Simulation summary

Task: estimate the RPBE result for InN in P6$_3$mc, No. 186 (wurtzite phase, under uniaxial tensile stress in the [10$\bar{1}$0] direction) (remark: the same calculation in r2SCAN missed its lab check).
Answer: ideal tensile strength (first maximum of the true stress) 21.3 GPa